Computed values

[hybrid DFT (HSE06)] monoclinic PrSCl in No. 14 (remark: 4f levels left out): calculated band gap = 3.6 eV
[DFT (r2SCAN)] orthorhombic Pb2MgTeO8 in No. 65: calculated band gap = 0.5 eV
[hybrid DFT (HSE06)] rhombohedral Na4HgP2 in No. 166: calculated band gap = 1.6 eV
[DFT (r2SCAN)] monoclinic Pd3Au2Al4 in No. 12: calculated band gap = 0.0 eV
[r2SCAN+rVV10] monoclinic C8H12I2Se in No. 15: calculated band gap = 2.4 eV
[hybrid DFT (HSE06)] Ba3Mo2O6N2 in R-3m: calculated band gap = 4.3 eV
[hybrid DFT (HSE06)] orthorhombic BaCeCuSe2S in No. 63: calculated band gap = 2.0 eV
[hybrid DFT (HSE06)] orthorhombic HfZrP2S2 in No. 44: calculated band gap = 0.0 eV
[hybrid DFT (HSE06)] orthorhombic Ba4Y2Cu5PdO14 in No. 47: calculated band gap = 0.0 eV
[hybrid DFT (HSE06)] orthorhombic strontium uranate in No. 57: calculated band gap = 4.0 eV
[hybrid DFT (HSE06)] AlPO4 in C2: calculated band gap = 7.4 eV; vs experiment: AlPO4 (phase not stated): optical gap 8.1 eV
[hybrid DFT (HSE06)] monoclinic gallium(III) sulfide in No. 14: calculated band gap = 3.5 eV; vs experiment: Ga2S3 (Cc): band gap 3.2 eV
[hybrid DFT (HSE06)] tetragonal La2Ni4AlP3 in No. 115: calculated band gap = 0.0 eV
[hybrid DFT (HSE06)] rhombohedral SrSeF6 in No. 166: calculated band gap = 5.3 eV
[hybrid DFT (HSE06)] Sr2ScAlSe5 in Cmc21: calculated band gap = 2.4 eV
[DFT (r2SCAN)] orthorhombic Y3Ag2Zn9 in No. 71: calculated band gap = 0.0 eV